We ran DFT-LDA on Mn2 P1 (space group P$\bar{6}$2m) (no spin) and found that its energy difference ΔE with respect to the ferromagnetically initialised state is -2.15 meV per Mn atom.